First-principles data

Task: estimate the PBEsol (partly with r2SCAN force constants) + T-matrix and Boltzmann transport result for the point defect S_C in zinc-blende SiC (charge +1, 1 unpaired electron, no free-carrier scattering, 1e20 defects/cm³) (remark: the same calculation in r2SCAN missed its lab check on dopants that give free carriers; leaves out scattering by the defect's spin or reorientation; may not be converged in the phonon mesh).
Answer: κ_L (300 K, defect mass perturbation only) 373 W m-1 K-1